HSE06 ΔSCF on r²SCAN+rVV10 geometries predicts that a surface O atom (bonded to H and Si, and to Al of the adsorbate; 0.1 Å above the adsorbate-free surface's top heavy atom) beside intact adsorbed AlCl on (101)-oriented α-cristobalite SiO2 with a single-silanol surface concentration of 4.9 × 10¹⁴ cm⁻² (areal coverage of 0.61 per square nanometer) (remark: its lab check passed, but had no case like this; at best metastable, as a reacted form is lower) has a core-level O 1s binding energy (from the vacuum level of the adsorbate-free surface, calibrated to one measured line) of 539.30 eV and a core-level O 1s binding-energy shift (relative to the substrate's own line) of 1.35 eV.